First-principles data

OH_ads → H_ads + O_ads on O-precovered Ru(10-15), with 8.9 × 10^14 O atoms/cm² already on the surface, cell cross-section 1.35 nm^2 by optB88-vdW//rev-vdW-DF2 (remark: the same calculation in rev-vdW-DF2 missed its lab check on clean surfaces' barriers; the layer rearranges into a higher form than its reference, and a lower one may exist; the barrier may be too high, as the path starts above the reactants' lowest state; the search may have missed a lower arrangement of the layer) -> activation energy (E_a) relative to the adsorbed reactant state 1.33 eV, E_TS − E(separately adsorbed products) 0.55 eV